Simulation summary

| compound | symmetry | case | functional | result | observed |
|---|---|---|---|---|---|
| trigonal Mg$_{6}$HfN$_{2}$ | P-3m1 | - | r²SCAN | electrical resistivity at 300 K 10.9 uOhm cm | - |
| Cu(BF4)F | P4/n | - | r²SCAN+U+rVV10 | shear modulus of elasticity 27 GPa; tensile modulus 70 GPa | - |
| monoclinic AuSi$_{2}$Sb$_{3}$ | Cc | - | r²SCAN | incompressibility 60 GPa | - |
| monoclinic Ti$_{2}$NbO | P2$_{1}$ | spin-orbit: if heavy | linear response in r²SCAN | dimensionless e-ph coupling constant 0.42 | - |
| monoclinic lithium tetrafluoroaluminate (LiAlF$_{4}$) | P2$_{1}$/c | - | r²SCAN+rVV10 | V/N 9.5 Å^3/atom | - |
| (0001)-oriented hexagonal Y$_{3}$Ta$_{3}$OsIr$_{4}$PtSb$_{6}$ surface | P-62m | - | r²SCAN | surface energy σ 1.06 J m-2 | - |
| rhombohedral PbHfCl$_{6}$ | R-3 | - | HSE06 | computed smallest valence-to-conduction band separation at the same k-point 4.48 eV; computed band gap including spin-orbit coupling 3.82 eV | - |
| orthorhombic gallium(II) sulfide (GaS) | Pnnm | - | r²SCAN | computed energy band gap 1.90 eV | GaS (P63/mmc): band gap 2.5 eV |